Compound & Case & Method & Remark & Bond length of the newly formed Si–O bond in the product state [Å] & Bond length of the newly formed O–H bond in the product state [Å] \\
\hline
a-SiO$_2$, surface OH number density = 4.1 per nm² & etch step (*O)3Si(OH) + H2O(g) → (*O)2Si(OH)2 + *OH (H2O breaking the Si-O back bond), initial Si site coordination: 4 O at 1.60/1.63/1.64/1.64 Å, A$_{cell}$ = 1.45 nm² & r2SCAN+rVV10 & one patch of a glass that a learned potential made; one site of one small amorphous model; the surface is metastable, as it has a lower form & 1.62 & 0.97 \\